Crystal & Symmetry & Case & Theory & Remark & Result \\
\hline
CsCNSe & Pnma, #62 & - & mBJ & - & calculated E$_{g}$ 4.63 eV \\
MgZn4S5 & R3m & - & PW91 & - & average volume per atom 21.1 Å³/atom \\
Sr$_{2}$TiSnO$_{6}$ & Fm$\bar{3}$m, #225 & - & PBEsol & - & E$_{form}$ -2.76 eV atom⁻¹ \\
Au$_{2}$CuInSn$_{4}$ & P2/m, #10 & - & LDA & doubtful: it includes the strain energy of another functional's geometry & E$_{form}$ -0.10 eV atom⁻¹ \\
Sn3Ge4SeTe6 & Cm & - & TASK & - & calculated lowest direct bandgap 0.593 eV \\
TiWO$_{5}$ & Cc, #9 & under biaxial strain of +1.6% in the (100) plane & PET-MAD-S 1.6 (machine-learned potential) & - & average volume per atom 11.7 Å³/atom \\
ZrSn$_{3}$C$_{4}$ & P$\bar{4}$3m, #215 & - & RPBE & - & m$_{h}$* (harmonic average over directions) 0.725 m_e \\
ordered Zn$_{0.5}$Cd$_{0.5}$Ga$_{2}$Se$_{4}$ & C2, #5 & - & PBEsol+D3(BJ) & doubtful: it includes the strain energy of another functional's geometry & E$_{form}$ -0.54 eV atom⁻¹ \\